DFT results

compound; symmetry; system; method; remark; result
La,F-codoped monoclinic ZrO2 (P21/c) with La on 6.25% of cation sites and F on 3.12% of anion sites; -; fully relaxed Zr30La2O62F2 supercell, one special quasi-random structure; HSE06; -; "mean static permittivity (at fixed strain) 19.9; lowest principal static permittivity (at fixed strain) 17.1; middle principal static permittivity (at fixed strain) 20.4; highest principal static permittivity (at fixed strain) 22.3"
gaseous WO2Me2; -; name: dimethyldioxotungsten; binary-encounter-Bethe (BEB) theory on Hartree-Fock orbitals with an ωB97M-V threshold; "not checked against measurements; Hartree-Fock's electronic state may differ from DFT's"; "electron-impact ionization rate coefficient (Maxwellian electrons, kT = 2 eV) 1.1e-16 m³/s; electron-impact ionization rate coefficient (Maxwellian electrons, kT = 3 eV) 1.3e-15 m³/s; electron-impact ionization rate coefficient (Maxwellian electrons, kT = 5 eV) 1.1e-14 m³/s; electron-impact ionization rate coefficient (Maxwellian electrons, kT = 10 eV) 6.9e-14 m³/s"
a-InGaZnO4 (low density, 4.75 g/cc); -; "Zn atom (neighbours O at 1.86, 1.88 and 2.02 Å; H at 1.65 Å; nearest metal Ga at 3.06 Å; 1.65 Å from the defect) at interstitial H (charge 0; as H on metal; nearest metals Zn at 1.6 Å, In at 2.1 Å, Zn at 3.2 Å, In at 3.5 Å and Ga at 3.6 Å)"; HSE06 on r²SCAN geometries; "a learned potential made the glass; the structure isn't a minimum in HSE06; this form is never the stable one in HSE06"; "net s spin on the atom (in its PAW sphere) -0.020 electrons; net p spin on the atom (in its PAW sphere) 0.014 electrons; net d spin on the atom (in its PAW sphere) 0.099 electrons"
Rh; Fm-3m, #225; uniaxial strain ε_zz, z ⊥ (100), ε_xx = ε_yy = ε_xy = 0; r2SCAN; run without spin, though a magnetic state lies lower at the highest stress; "distance between the Rh-Rh neighbours that the load stretches most (at 0% tensile strain) 2.687 Å; distance between the Rh-Rh neighbours that the load stretches most (at 1.2% tensile strain) 2.703 Å; distance between the Rh-Rh neighbours that the load stretches most (at 3% tensile strain) 2.728 Å; distance between the Rh-Rh neighbours that the load stretches most (at 6% tensile strain) 2.769 Å; distance between the Rh-Rh neighbours that the load stretches most (at 9% tensile strain) 2.811 Å"
HfO2 (hafnium oxide); P21/c, #14; baddeleyite structure, a < b < c, β = 100°, (110)[00-1] shear, all other stress components relaxed; r2SCAN; -; true shear stress (at 12.2% shear strain) 8.42 GPa
the reaction RuO3* → RuO2* + O* on Ru(10-15); -; -; rev-vdW-DF2; "this method missed its lab check; the barrier may be too low, as DFT didn't follow the whole path"; "activation barrier from the adsorbed reactant 0.16 eV; energy of the transition state relative to the gas-phase reactant -6.20 eV"
quartz (SiO2); P3221, #154; pair made of a C-for-O substitution and a C-for-Si substitution (C_O–C_Si), charge 0, C1 symmetry, local vibrational mode: the highest of 3, shared by the defect's C and C; r2SCAN; its lab check passed, but had no case like this; "harmonic wavenumber 1622 cm-1; harmonic wavenumber (¹³C in place of ¹²C at both of the defect's C) 1564 cm-1"
gas-phase dissociation GeCl2(NEtMe)⁺ → GeCl2⁺ + NEtMe; -; -; ωB97M-V//ωB97X-D3(BJ); "not checked against measurements; the ion is at best metastable"; dissociation energy at 0 K 3.96 eV